Simulation summary

| Formula | Symmetry | Theory | Resistivity times mean free path, ρλ (mean over directions) [10⁻¹⁶ Ω m²] | Resistivity times mean free path, ρλ (in the basal plane) [10⁻¹⁶ Ω m²] | Poisson's ratio (Hill average) | Longitudinal speed of sound in a polycrystal [km/s] | Transverse speed of sound in a polycrystal [km/s] | Elastic Debye temperature [K] |
|---|---|---|---|---|---|---|---|---|
| MgTi2Zn | P4mm | GGA-PBEsol | 11.75 | 11.03 | 0.318 | 5.240 | 2.706 | 351.9 |